compound  symmetry  case  method  formation energy without structural relaxation [eV]  change in net magnetic moment [Bohr magnetons]
MnNbGe  #189  neutral missing niobium atom (V_{Nb}), in the niobium-rich limit  DFT (r2SCAN)  2.43  0.7
Ta2Pt3S8  Pbam  neutral Ta vacancy, Ta-rich  DFT (r2SCAN)  8.08  1
In2CuAgS4  #82  neutral missing sulfur atom (V_{S}), in the sulfur-rich limit  DFT (r2SCAN)  3.25  0.0
ordered Sc0.125Ga0.875N  #8  neutral missing scandium atom (V_{Sc}), in the scandium-rich limit  DFT (r2SCAN)  9.66  3